First-principles data

crystal; system; functional; remark; Gibbs free energy of the first transition state (Si-O bond formation and H transfer) relative to the separated reactants at 25 °C [kJ mol⁻¹]
aqueous oxidation of the Si-H bond of Si(OSiH3)3-H (a cluster model of silicon's native oxide) by HOCl; 3 additional explicit water molecules, 1 M etchant, stepwise oxidation; ωB97M-V/SMD//B3LYP-D4; "this method missed its lab check; in ωB97M-V/SMD it lies below a neighboring minimum, so is no barrier from that side"; 66.0